Calculated properties

Within r2SCAN, Ac2CoNpO7 [Imma] is found to have a magnetization M of 0.00 μB per atom. Within HSE06, Cs$_2$RbLuF$_6$ [R$\bar{3}$] is found to have a computed energy band gap of 8.17 eV. SrBeAs$_2$ [Imm2] was studied in r2SCAN, where its volume per atom equals 21.1 Å^3/atom. Within HSE06, orthorhombic ZnSnN$_2$ [Pna2$_1$] is found to have a computed minimum direct band gap of 1.41 eV, a crystallographic density D$_x$ of 6.54 g cm⁻³ and an energy relative to competing phases of 26 meV per atom.